Simulation summary

- AlF3 (201) (space group P4/nmm, #129): DFT (r2SCAN) specific surface energy 1.27 J/m^2
- Os3Ir2ZnSi4 (space group R-3m, #166): DFT (r2SCAN) theoretical band-gap energy 0.00 eV
- Sc6Ni3Zn2 (space group I4/mmm): DFT (r2SCAN) theoretical band-gap energy 0.00 eV
- Cs2SnTe3 (space group Cmce): r²SCAN+rVV10 Wulff-averaged surface energy 0.27 J/m^2, percentage of total facet area from the dominant form in the equilibrium morphology 30 %, flatness of the equilibrium crystal habit 1, crystal elongation from the Wulff construction 1.14, sphericity of the Wulff shape 0.93, 5 nm particle formation energy -0.784 eV atom⁻¹
- Cr2Mn2SiB4 (space group Immm, #71), element: Si: DFT (r2SCAN) specific surface energy of the easiest face in its most favourable termination 1.95 J/m^2, WF of the most easily formed facet in its most stable termination 4.80 eV, exposed Si fraction on the most stable surface (top view) 47 %
- ordered Sn0.125Ge0.875 (space group P-43m, #215): the study of doping limits (r²SCAN+rVV10, against HSE06's band edges) n-type dopability limit below the conduction-band minimum (CBM) -0.75 eV
- Cs2ThO3 (space group Cmcm): r²SCAN+rVV10 calculated density 6.11 g cm⁻³, energy relative to competing phases 75 meV per atom, energy of cohesion 5.43 eV atom⁻¹ [measured: Cs2ThO3 (cubic): density = 6.349 g/cm³ (theoretical (X-ray) density)]
- Li3NiFeSc3O8 (space group P2): r²SCAN+U E_f -2.81 eV atom⁻¹